Calculated properties

At the HISS level, O interstitial near the interface of noncrystalline SiO2 on noncrystalline InGaZnO4 (model 2) (at a depth of 1.1 Å in amorphous SiO2 from interface 2, bonded to 1 In + 1 O for q = +1 and to 3 In for q = -2) (remark: one site in one model; a metastable level in HSE06; the glass itself may hold the carrier; includes a wider rearrangement of the stack; the defect moves or rebonds away from this site; not converged with the cell's size; the same calculation in HSE06 missed its lab check) shows a thermodynamic transition level ε(0/-1) relative to the valence band maximum of amorphous InGaZnO4 of 2.74 eV.